Calculated properties

Si1 Zn1 Zr2 in P4/mmm by DFT-HSE06 => N(E) within ~0.2 eV of E_F 0.695 states/eV per atom, average v_F 4.483 10⁵ m/s
Cd2Zr2Zn in I4/mmm by N12 => N(E) within ~0.2 eV of E_F 0.705 states/eV per atom
Al3 Cu1 Ru2 in Amm2 by DFT-PBEsol => N(E) within ~0.2 eV of E_F 0.450 states/eV per atom, shear modulus (VRH average) 86.88 GPa, isotropic Young's modulus in the Voigt–Reuss–Hill (VRH) scheme 224.0 GPa, free-carrier plasma energy averaged over all directions 4.371 eV, directionally averaged resistivity–mean free path product 13.20 10⁻¹⁶ Ω m², ν (Hill average) 0.289
C2 Mn2 Sr1 in I4/mmm by WC => N(E) within ~0.2 eV of E_F 0.666 states/eV per atom, spin polarization around the Fermi energy -34.79 %, largest atomic spin magnetic moment 1.587 Bohr magnetons
Au1 Ca1 Ru1 Si2 in I-4m2 by rSCAN => N(E) within ~0.2 eV of E_F 0.475 states/eV per atom
Cu1 Ga3 Mg2 in Pmm2 by WC => N(E) within ~0.2 eV of E_F 0.330 states/eV per atom
Al1 Mo1 in Fd-3m by DFT (LDA) => N(E) within ~0.2 eV of E_F 0.290 states/eV per atom
Pd1 Ti3 in Pm-3n by DFT-PBEsol (remark: doubtful: the average over energy may be far from the value at the Fermi level itself, and can even change the other way) => N(E) within ~0.2 eV of E_F 1.318 states/eV per atom
VPt in P4/mmm, +2% uniaxial strain along [001] by DFT-PBEsol => N(E) within ~0.2 eV of E_F 0.710 states/eV per atom, average v_F 4.612 10⁵ m/s, ΔE vs. the undeformed cell 6.074 meV atom⁻¹, axial stress under uniaxial loading (tensile positive) 7.295 GPa
As1 Ca1 Ru1 in P-6m2 by LDA (VWN) => N(E) within ~0.2 eV of E_F 0.899 states/eV per atom
Hf1 W3 in P4/mmm by optB88-vdW => N(E) within ~0.2 eV of E_F 0.825 states/eV per atom, average v_F 5.713 10⁵ m/s
Lu1 Pd2 Si2 in I4/mmm by OFR2 => N(E) within ~0.2 eV of E_F 0.486 states/eV per atom
Zr2InN in R-3m by DFT-r2SCAN => N(E) within ~0.2 eV of E_F 0.425 states/eV per atom, average v_F 4.155 10⁵ m/s, free-carrier plasma energy averaged over all directions 3.877 eV, intraband plasma energy for polarisation parallel to the basal plane 3.942 eV, bare c-axis plasma frequency ω_p,c 3.742 eV, directionally averaged resistivity–mean free path product 17.74 10⁻¹⁶ Ω m²
Ag4 La1 Zn2 in I4/mmm, with the lattice vectors of LaAg4Al2 by DFT-PBEsol => N(E) within ~0.2 eV of E_F 0.475 states/eV per atom
In1 Pt1 Si1 in F-43m by DFT-PBEsol => N(E) within ~0.2 eV of E_F 0.341 states/eV per atom, average v_F 9.292 10⁵ m/s, shear modulus (VRH average) 17.65 GPa, isotropic Young's modulus in the Voigt–Reuss–Hill (VRH) scheme 50.64 GPa, C11 161.1 GPa, C12 112.4 GPa
TiAu5 in Cmmm, at 10 GPa by DFT-r2SCAN => N(E) within ~0.2 eV of E_F 0.531 states/eV per atom, spin polarization around the Fermi energy 25.51 %, largest atomic spin magnetic moment 0.752 Bohr magnetons
Nb2 Ni1 Pt1 in P4/mmm by optB88-vdW => N(E) within ~0.2 eV of E_F 0.799 states/eV per atom
Cu1 Ru2 Ta1 in Fm-3m, with the lattice vectors of TaRu2Al by DFT-HSE06 => N(E) within ~0.2 eV of E_F 1.055 states/eV per atom, average v_F 3.244 10⁵ m/s
Ba2 Cu1 F2 O2 in I4/mmm, under +3.6% shear between [110] and [001] by r2SCAN+D3(BJ) => N(E) within ~0.2 eV of E_F 0.105 states/eV per atom, ΔE vs. the undeformed cell 1.661 meV atom⁻¹, σ_shear 0.937 GPa
Au1 Ta1 Ti2 in Ama2 by BEEF-vdW (remark: doubtful: the average over energy may be far from the value at the Fermi level itself, and can even change the other way) => N(E) within ~0.2 eV of E_F 0.756 states/eV per atom
Ga1 Ni2 Pt1 in P4/mmm by r2SCAN+SOC => N(E) within ~0.2 eV of E_F 0.546 states/eV per atom, largest atomic spin magnetic moment 0.477 Bohr magnetons, magnitude of the largest atomic orbital magnetic moment 0.022 Bohr magnetons
Nb1 S3 Te1 Zr1 in P3m1 by rVV10 => N(E) within ~0.2 eV of E_F 0.626 states/eV per atom, shear modulus (VRH average) 16.76 GPa, isotropic Young's modulus in the Voigt–Reuss–Hill (VRH) scheme 43.57 GPa, C11 93.93 GPa, C12 25.39 GPa, C13 16.10 GPa
Mg2AsCl in P4/mmm by WC => N(E) within ~0.2 eV of E_F 0.108 states/eV per atom
Ag3 O4 U1 in I4/mmm by DFT-PBEsol (remark: doubtful) => N(E) within ~0.2 eV of E_F 0.403 states/eV per atom, spin polarization around the Fermi energy 84.81 %